At the SevenNet-l3i5 (machine-learned potential) level, Ba4Hf2ZrTiS12 (space group I4mm) (remark: doubtful: the cell and its end members may not have kept one structure) shows a mixing enthalpy with respect to P4mm Ba2HfTiS6 and P4mm Ba2HfZrS6 of 3.184 meV atom⁻¹.